DFT results

r2SCAN + spin-orbit coupling gives C$_{18}$H$_{20}$Au$_{2}$N$_{8}$ (P$\bar{1}$) a spin splitting ΔE$_{VB}$ of 0.00 meV, a spin-splitting parameter α of the valence band of 0.00 eV Å, a conduction band spin-splitting energy of 0.00 meV and a linear spin-splitting coefficient of the conduction band of 0.00 eV Å.
r2SCAN + spin-orbit coupling gives Ca2B2O5 (P21/c) a spin splitting ΔE$_{VB}$ of 0.00 meV, a spin-splitting parameter α of the valence band of 0.00 eV Å, a conduction band spin-splitting energy of 0.00 meV and a linear spin-splitting coefficient of the conduction band of 0.00 eV Å.
r2SCAN + spin-orbit coupling gives F1 Sb3 Sr5 (I4/mcm) a spin splitting ΔE$_{VB}$ of 0.00 meV, a spin-splitting parameter α of the valence band of 0.00 eV Å, a conduction band spin-splitting energy of 0.00 meV and a linear spin-splitting coefficient of the conduction band of 0.00 eV Å.
r2SCAN + spin-orbit coupling predicts that Cl6 O2 P1 Sb1 (P2$_{1}$/c) has a spin splitting ΔE$_{VB}$ of 0.00 meV, a spin-splitting parameter α of the valence band of 0.00 eV Å, a conduction band spin-splitting energy of 0.00 meV and a linear spin-splitting coefficient of the conduction band of 0.00 eV Å.
r2SCAN + spin-orbit coupling gives Ge1 O8 S2 (R3) a spin splitting ΔE$_{VB}$ of 4 meV and a conduction band spin-splitting energy of 0.00 meV.
r2SCAN + spin-orbit coupling predicts that CsSbS6 (P21/c) has a spin splitting ΔE$_{VB}$ of 0.00 meV, a spin-splitting parameter α of the valence band of 0.00 eV Å, a conduction band spin-splitting energy of 0.00 meV and a linear spin-splitting coefficient of the conduction band of 0.00 eV Å.
r2SCAN + spin-orbit coupling predicts that C$_{28}$H$_{14}$F$_{10}$N$_{4}$ (P$\bar{1}$) has a spin splitting ΔE$_{VB}$ of 0.00 meV, a spin-splitting parameter α of the valence band of 0.00 eV Å, a conduction band spin-splitting energy of 0.00 meV and a linear spin-splitting coefficient of the conduction band of 0.00 eV Å.
r2SCAN + spin-orbit coupling predicts that beta-Cd$_{3}$TeO$_{6}$ has a spin splitting ΔE$_{VB}$ of 0.00 meV, a spin-splitting parameter α of the valence band of 0.00 eV Å, a conduction band spin-splitting energy of 0.00 meV and a linear spin-splitting coefficient of the conduction band of 0.00 eV Å.
r2SCAN + spin-orbit coupling gives LaScTe3 (Pnma) a spin splitting ΔE$_{VB}$ of 0.00 meV, a spin-splitting parameter α of the valence band of 0.00 eV Å, a conduction band spin-splitting energy of 0.00 meV and a linear spin-splitting coefficient of the conduction band of 0.00 eV Å.
r2SCAN + spin-orbit coupling gives Li1 Ni1 Pb1 Sc1 (F$\bar{4}$3m) a spin splitting ΔE$_{VB}$ of 21 meV, a conduction band spin-splitting energy of 14 meV and a linear spin-splitting coefficient of the conduction band of 0.25 eV Å.
r2SCAN + spin-orbit coupling predicts that Br1 Re3 Se4 (P2$_{1}$/c) has a spin splitting ΔE$_{VB}$ of 0.00 meV, a spin-splitting parameter α of the valence band of 0.00 eV Å, a conduction band spin-splitting energy of 0.00 meV and a linear spin-splitting coefficient of the conduction band of 0.00 eV Å.
r2SCAN + spin-orbit coupling gives Cl8 Cs1 Ge2 Y1 (P$\bar{1}$) a spin splitting ΔE$_{VB}$ of 0.00 meV, a spin-splitting parameter α of the valence band of 0.00 eV Å, a conduction band spin-splitting energy of 0.00 meV and a linear spin-splitting coefficient of the conduction band of 0.00 eV Å.
r2SCAN + spin-orbit coupling predicts that C$_{13}$H$_{15}$Cl$_{4}$NO$_{4}$ (P2$_{1}$) has a spin splitting ΔE$_{VB}$ of 0.00 meV and a conduction band spin-splitting energy of 0.00 meV.
r2SCAN + spin-orbit coupling predicts that Li3 Na1 S6 Zr2 (C2/m) has a spin splitting ΔE$_{VB}$ of 0.00 meV, a spin-splitting parameter α of the valence band of 0.00 eV Å, a conduction band spin-splitting energy of 0.00 meV and a linear spin-splitting coefficient of the conduction band of 0.00 eV Å.
r2SCAN + spin-orbit coupling predicts that Gd2S3-type Y$_{2}$O$_{3}$ has a spin splitting ΔE$_{VB}$ of 0.00 meV, a spin-splitting parameter α of the valence band of 0.00 eV Å, a conduction band spin-splitting energy of 0.00 meV and a linear spin-splitting coefficient of the conduction band of 0.00 eV Å.
r2SCAN + spin-orbit coupling predicts that C$_{6}$H$_{6}$ClNO$_{2}$S (Cc) has a spin splitting ΔE$_{VB}$ of 1 meV and a conduction band spin-splitting energy of 0.00 meV.